* NbYN2O (010) in Pmc2_1, 18.5 Å slab: MACE-MPA-0 (machine-learned potential) surface energy 1.0 J/m2
* GaNi2Zr2Sb (110) in I-42d, 4.2 Å slab: r2SCAN+rVV10 surface energy 2.1 J/m2